Formula	Symmetry	Theory	Volume [Å^3/atom]
Na6Al2As3P	Cm	r²SCAN	24
chalcopyrite copper gallium ditelluride	-	PBEsol+D3(BJ)	27